Q: What does B2GP-PLYP-D3(BJ)//ωB97X-D3(BJ) give for the gas-phase ion-pair formation e⁻ + Al(nPr)Cl → AlCl⁻ + nPr⁺ (rearranged) + e⁻ (remark: not checked against measurements)?
A: The reaction threshold energy from thermochemistry at 0 K is 8.37 eV.

Q: What does r2SCAN with semicore states give for a Ga atom (bonded to 4 O at 1.82 to 1.89 Å) in amorphous Ga-Zn oxide (Ga:Zn = 1:2) (defect-free, quenched sample 1) (remark: such values missed their lab check; a learned potential made the glass)?
A: The NQCC C_Q for Ga-71 is 22.9 MHz.

Q: What does r2SCAN meta-GGA give for an O atom (neighbours Ga at 2.00 Å (which has 4 O), In at 2.05 Å (4 O), In at 2.09 Å (6 O); 2.55 Å from the defect) at interstitial H (charge -1; as H on metal; nearest metals Ga at 1.7 Å, Zn at 1.8 Å, Ga at 3.1 Å, In at 3.4 Å and In at 3.5 Å) in low-density a-InGaZnO$_{4}$ model with ρ = 4.75 g·cm⁻³ (remark: not checked against measurements; a learned potential made the glass; usually not the lowest form at this charge; without the cell's charged background, about 0.2 eV higher per unit of positive charge; with the core hole its sign may differ)?
A: The ΔE$_{B}$(O 1s, initial state) with respect to the pristine-film O average is -0.22 eV and the initial-state O 1s core-level binding energy shift relative to the same atom in the defect-free structure is -0.83 eV.

Q: What does PBEsol on r2SCAN+rVV10 geometries give for TiO$_{2}$:Al (rutile, 2 Al_Ti + 1 V_O in 16 f.u.) (lowest arrangement found, (101) film strained 50% of the way to the lattice of SnO2, space group P1, the ideal rutile cell's axes) (remark: not checked against measurements; the rutile cell can't hold a distortion that may lower it; for one orientation of the dopants)?
A: The average Born effective charge of O along the a axis is -2.62 e, the mean Born charge of oxygen in the b direction is -2.63 e and the average Born effective charge of O along the c axis is -3.36 e.

Task: estimate the r2SCAN+rVV10//rev-vdW-DF2 result for the reaction Ru(Me-amd)2(CO)* → Ru(Me-amd)2* + CO* on Ru/Si-terminated CsCl-type RuSi(110) (Me-amd: N,N'-dimethylacetamidinate) (remark: the same calculation in rev-vdW-DF2 missed its lab check).
Answer: E$_{a}$ from the adsorbed reactant 1.33 eV

Q: What does LC-ωPBE-D3(BJ)/SMD//B3LYP-D4 give for the cleavage of the Si–C bond in Si(OH)$_{3}$-CH$_{2}$SiH$_{3}$ (model cluster for SiC or SiCO) by aqueous OH⁻ (no further explicit waters, etchant at 1 mol/L, associative path) (remark: this method missed its lab check; with so few waters the separated reactants lie too high, so the etchant seems too reactive)?
A: The Gibbs free energy of the reactant complex relative to the separated reactants at 25 °C is -44.4 kJ/mol, the Gibbs energy of activation Δ‡G for TS1 measured from the isolated reactants (formation of the Si-O bond, 25 °C) is 16.5 kJ/mol, the ΔG(separated reactants → intermediate adduct) at 25 °C is -13.8 kJ/mol, the Gibbs energy of the Si–C cleavage/H-transfer transition state (TS2) at 25 °C measured from the reactants at infinite separation is 50.8 kJ/mol and the relative free energy of the product complex (PC) at 25 °C, with the sum of the isolated reactants set to zero is -110.9 kJ/mol.

Q: What does r2SCAN meta-GGA give for vacant N site near the junction of Si$_{4}$O$_{5}$N$_{2}$ with the (001) surface of Si (2.1 Å into the amorphous Si4O5N2 from interface 1, at a site bonded to 3 Si, Fermi level at the VBM of Si, against N2 molecules) (remark: one site in one model; the defect moves or rebonds away from this site; not converged with the cell's size; not checked against measurements)?
A: The ΔH$_{f}$ (q = 0) is 3.89 eV.

Q: What does transition-state theory on r2SCAN+rVV10 give for the reaction Ru(chd)(CO)3 → C9H7O3Ru* + H* (by C-H scission; Ru(chd)(CO)3 = tricarbonyl(1,3-cyclohexadiene)ruthenium) on bare C54 TiSi$_{2}$(001) surface (1.57 nm² cell, gas at 10 Pa) (remark: this method missed its lab check on sticking probabilities; the product is barely a minimum; the slab has a lower form; with estimated vibrations)?
A: The log10 of the rate constant of the reverse reaction in s⁻¹ at 250 °C is 10.9.

Task: estimate the PBEsol + Boltzmann transport with a constant mean free path result for hexagonal Zn$_{5}$La (P6/mmm) (r2SCAN structure) (remark: the same calculation in r2SCAN missed its lab check).
Answer: n$_{H}$(295 K) from the magnitude of the mean Hall coefficient 3.27 ×10²² cm⁻³ and μ$_{H}$/λ at 295 K (mean free path λ in nm) 1.14 cm² V⁻¹ s⁻¹

Q: What does harmonic transition-state theory on r2SCAN+rVV10//rev-vdW-DF2 give for bond scission in CH$_{3}$CCHCCH$_{3}$* forming CH$_{3}$CCHCCH$_{2}$* + H* on Al-terminated θ-CuAl$_{2}$(001) after preadsorption of 10.9 O atoms nm⁻² (1.46 nm² cell) (remark: the same calculation in rev-vdW-DF2 missed its lab check on clean surfaces' barriers; the surface itself rearranges; the layer rearranges into a higher form than its reference, and a lower one may exist; the layer has a lower arrangement that the search missed; the barrier may be too high, as the path starts above the reactants' lowest state; may include a further rebuilding of the surface)?
A: The log10 of the reverse rate constant in s⁻¹ at 300 °C, per site at unit coverages is -13.4.

Q: What does r2SCAN+rVV10 give for tetragonal P42/nmc HfO$_{2}$ with Sc substituting 6.25% of the cation sites and charge-compensating vacancies on 1.56% of the O sites (clamped to the polar phase's (001) plane at -1% biaxial strain, in its own lowest orientation, one quasi-random Hf30Sc2O63 cell) (remark: not checked against measurements)?
A: The tr(ε$_{∞}$)/3 is 4.75.

Task: estimate the HSE06 hybrid DFT result for a carbon atom occupying an oxygen lattice site neighboring fluorine in an interstitial position (C$_{\mathrm{O}}$–F$_{\mathrm{i}}$) in quartz (SiO$_{2}$) (P3$_{2}$21) (in its lowest form at each charge) (remark: not checked against measurements).
Answer: trap level E$_{t}$ − E$_{v}$ (+/0) 2.34 eV, pressure derivative of the (+1/0) level position above the valence-band maximum 33 meV/GPa and pressure coefficient of the (+1/0) transition level relative to the conduction band, as depth below the CBM 72 meV/GPa

Q: What does r2SCAN meta-GGA give for an O atom (bonded to 2 In and 2 Zn; 3.43 Å from the defect) at interstitial H (charge +1; as a hydroxyl; nearest metals Zn at 2.4 Å, Zn at 2.5 Å, In at 2.8 Å, Ga at 3.0 Å and In at 3.1 Å) in amorphous multicomponent oxide with In, Ga and Zn cations in a mole ratio of 2:1:2 (remark: such values missed their lab check; a learned potential made the glass)?
A: The nuclear quadrupole coupling constant C_Q of ¹⁷O is 2.81 MHz and the EFG asymmetry parameter η is 0.39.

Q: What does r2SCAN on r2SCAN+rVV10 geometries give for a surface Si atom (bonded to 3 N, and to N of the adsorbate; 0.3 Å below the adsorbate-free surface's top heavy atom) beside reacted SiMe3(NMe2) (split into C4H11NSi (on N and Si), H (on N) and CH3 (on Si)) on pristine β-Si$_{3}$N$_{4}$(0001) (coverage 0.67 per nm²) (remark: the surface is metastable, as it has a lower form; other products may be lower)?
A: The ground-state q$_{Bader}$(Si) is 3.06 e and the Si Bader charge (core-hole state, incl. hole charge) is 2.99 e.

Task: estimate the r2SCAN-D4//ωB97X-D3(BJ) result for the gas-phase dissociative electron attachment e⁻ + Si(NMe2)3(OH) → Si(NMe2)3⁻ + OH (remark: not checked against measurements).
Answer: reaction threshold energy from thermochemistry at 0 K 4.57 eV

Task: estimate the DFT-LDA result for antipolar orthorhombic (Pbca) HfO2 with Ti on 6.25% of the cation sites (stress-free, one quasi-random Hf30Ti2O64 cell) (remark: not checked against measurements).
Answer: relative energy (polar Pca2_1 phase = 0) -17.0 meV per formula unit

Q: What does r2SCAN ΔSCF on r2SCAN+rVV10 geometries give for an I atom (in ITi; bonded to Ti) of reacted TiI4 (split into ITi (on O and Ru) and 3 × I (on Ru)) on Ru(0001)-(2×2) with 0.25 ML of O in hcp sites (coverage 0.99 per nm²) (remark: not checked against measurements; other products may be lower)?
A: The core-level I 3d5/2 binding-energy shift (relative to I bonded to Ti in gaseous titanium tetraiodide, after adding the adsorbate-free surface's work function) is -1.94 eV, the initial-state part of the I 3d5/2 shift (relative to I bonded to Ti in gaseous titanium tetraiodide, after adding the adsorbate-free surface's work function) is -0.59 eV and the final-state (screening) part of the I 3d5/2 shift (relative to I bonded to Ti in gaseous titanium tetraiodide, after adding the adsorbate-free surface's work function) is -1.35 eV.

Task: estimate the r2SCAN+rVV10 result for an isolated slab with 6 metal-atom layers built from bulk P21/c HfO$_{2}$ in the (001) orientation (with 4 H2O taken up on each face per 26 Å² cell) (remark: not checked against measurements).
Answer: interlayer relaxation between cation layers 1 and 2 relative to the bulk (numbered from the surface, averaged over both faces) 0.8 %, interlayer relaxation between cation layers 2 and 3 relative to the bulk (numbered from the surface, averaged over both faces) 0.0 % and interlayer relaxation between cation layers 3 and 4 relative to the bulk (numbered from the surface, averaged over both faces) 0.1 %

Task: estimate the r2SCAN+rVV10 on rescaled rev-vdW-DF2 geometries result for In in place of one Si atom 4.1 Å below the Si-terminated NbSi2(10-12) surface (remark: the same calculation in rev-vdW-DF2 missed its lab check on pure metals).
Answer: substitution energy E$_{sub}$ with InH$_{3}$ gas minus 3/2 H$_{2}$ as the In reservoir and solid Si as the Si reservoir -0.20 eV

Task: estimate the ωB97M-V//ωB97X-D3(BJ) result for the O⁻ + CrOF$_{2}$⁺ ion-pair channel of gas-phase CrO$_{2}$F$_{2}$ under electron impact (remark: not checked against measurements; unsure, as CCSD(T) disagrees; the double hybrid and the other functionals disagree).
Answer: reaction threshold energy from thermochemistry at 0 K 13.32 eV

Task: estimate the LAK + Boltzmann transport with a constant mean free path result for orthorhombic GaPd$_{2}$Y (Pnma) (r2SCAN structure, axes c < b < a) (remark: not checked against measurements).
Answer: [ρ(B) − ρ(0)]/ρ(0) (orbital, B ⊥ J, mean of three axes, Bλ = 100 T nm) 2.7 %, [ρ(B) − ρ(0)]/ρ(0) (orbital, B ⊥ J, mean of three axes, Bλ = 1000 T nm) 61 %, orbital magnetoresistance with field parallel to current (average of three axes, B times mean free path = 100 T nm) 1.5 % and orbital magnetoresistance with field parallel to current (average of three axes, B times mean free path = 1000 T nm) 27 %

Task: estimate the scalar-relativistic ωB97M-V result for the oxygen–antimony neutral-atom pair in isolation (lowest electronic state found, relative to the separate atoms) (remark: not checked against measurements).
Answer: interatomic potential energy U(r) at r = 0.2 Å 7602.0 eV, interatomic potential energy U(r) at r = 0.25 Å 4690.6 eV, interatomic potential energy U(r) at r = 0.3 Å 3080.5 eV, interatomic potential energy U(r) at r = 0.35 Å 2140.8 eV, interatomic potential energy U(r) at r = 0.4 Å 1546.7 eV and interatomic potential energy U(r) at r = 0.45 Å 1132.8 eV

Q: What does rev-vdW-DF2//r2SCAN+rVV10 give for the removal of one surface atom as MoCl5(g) on Cl-covered Mo(110) at a coverage of 7.2 Cl atoms/nm², starting from the clean surface (0.84 nm² cell) (remark: not checked against measurements; an upper bound)?
A: The energy required for removal at the least strongly held site found, any ligands being taken from the surface is 10.83 eV.

Q: What does TASK on r2SCAN geometries give for InP:S (F-43m, N_S = 3.1×10²⁰ cm⁻³, 1.56% of P sites) (periodic array of neutral dopants, at the undoped r2SCAN+rVV10 lattice, no spin-orbit coupling) (remark: the same calculation in HSE06 missed its lab check)?
A: The calculated E$_{g}$(charged) − E$_{g}$(neutral) for the undoped host with as many extra electrons in jellium is -0.012 eV.